Calculated properties

r2SCAN+U predicts that NiGeF6 (space group P-31c, trigonal) has a F 2p orbital occupancy per atom of 5.6 and an occupied F 2p band center relative to the valence band maximum of -2.71 eV. DFT (r2SCAN) predicts that NdMn2Si2 (space group I4/mmm, tetragonal) has an ε″ (interband, 3 eV) of 13 and an ε″ (interband, 5 eV) of 11. r2SCAN+rVV10 predicts that Al3Te4 (space group R-3m, rhombohedral) has an Al–Te nearest-neighbor distance of 2.68 angstrom. DFT (r2SCAN) gives Sc2HfNi4Ge2Si2 (space group Immm, orthorhombic) a partial DOS of Sc 3d states at EF per eV and Sc atom of 0.53, a partial DOS of Hf 5d states at EF per eV and Hf atom of 0.83, a partial DOS of Ni 3d states at EF per eV and Ni atom of 0.64, a partial DOS of Ge 4s states at EF per eV and Ge atom of 0.015, a partial DOS of Ge 4p states at EF per eV and Ge atom of 0.19 and a partial DOS of Si 3p states at EF per eV and Si atom of 0.36. hybrid DFT (HSE06) predicts that cesium chromium trichloride (CsCrCl3) (space group C2/c, monoclinic) has a max. abs. magnetic moment per Cr atom (within atomic spheres) of 3.43 μB. In experiments on CsCrCl3 (phase not stated), the ordered moment is 3.2 μB (for Cr, neutron diffraction). DFT (r2SCAN) gives potassium hexafluororhodate(IV) (K2RhF6) (space group P-3m1, trigonal) an energy above hull (E_hull) of 0.0 meV per atom, a cohesive energy Ec of 3.84 eV/atom and a ρ of 3.76 g/cm^3. hybrid DFT (HSE06) gives TlGa3I4 (space group Cmmm, orthorhombic) a calculated energy band gap of 1.85 eV. r2SCAN+rVV10 predicts that C6H18CoHgN4S5Sb2 (space group P-1, triclinic) has an electron effective mass of 39.00 m₀. r2SCAN+U gives CuCoCrF6 (space group P-31c, trigonal) a Cu 3d orbital occupancy per atom of 9.8, an occupied Cu 3d band center relative to the valence band maximum of -0.49 eV, a Co 3d orbital occupancy per atom of 7.1, an occupied Co 3d band center relative to the valence band maximum of -5.10 eV, a Cr 3d orbital occupancy per atom of 3.9 and an occupied Cr 3d band center relative to the valence band maximum of -4.81 eV. DFT (r2SCAN) gives YTi2Ga2 (space group I4/mmm, tetragonal) a ⟨V_Bader⟩(Y) of 16.6 Å³, a ⟨V_Bader⟩(Ti) of 14.8 Å³ and a ⟨V_Bader⟩(Ga) of 26.1 Å³. r2SCAN+rVV10 predicts that Cs2Tl2CaCl6 (space group C2/m, monoclinic) has a m*_DOS (electrons) of 1.5 m₀, an effective density of states for electrons at room temperature of 4.6e+19 per cm³, a CB1–CB2 separation of 0.55 eV, an effective mass (holes) of 2.4 m₀, a valence band DOS mass of 4.9 m₀ and an effective valence band density of states (300 K) of 2.7e+20 per cm³. DFT (r2SCAN) gives KFe2S3 (space group Cmcm, orthorhombic) a mean Fe spin moment together with the spin it induces in its surroundings of 3.69 μB. DFT (r2SCAN) predicts that BaSr2RhO6 (space group P21/c) has a magnetization M of 0.00 μ_B/atom. DFT (r2SCAN) predicts that YPt8Sb2 (space group C2/m, monoclinic) has an average net Bader charge per Y atom of 1.95 e, an average net Bader charge per Pt atom of -0.48 e and an average net Bader charge per Sb atom of 0.95 e. DFT (r2SCAN) predicts that MgAg8Ga6 (space group R-3, rhombohedral) has an ε″ (interband, 0.5 eV) of 152, an ε″ (interband, 0.75 eV) of 90, an ε″ (interband, 1 eV) of 66, an ε″ (interband, 1.25 eV) of 44, an ε″ (interband, 1.5 eV) of 32 and an ε″ (interband, 2 eV) of 18. r2SCAN+U gives Cs3Tl2PuO6 (space group C2/m, monoclinic) a V/N of 22.2 Å³/atom.